Simulation summary

[r2SCAN] underdense amorphous InGaZnO₄ of density 5.24 g/cm³, O atom (bonded to 1 In and 3 Zn; 2.97 Å from the defect) at an O vacancy (charge +2; the missing O was bonded to 1 In, 1 Ga and 1 Zn; nearest metals In at 2.2 Å, Zn at 2.2 Å, Ga at 2.8 Å, Zn at 3.1 Å and In at 3.5 Å) (remark: such values missed their lab check; a learned potential made the glass; includes a lasting rearrangement of the glass): ¹⁷O C_Q = 3.09 MHz, quadrupole asymmetry parameter η = 0.65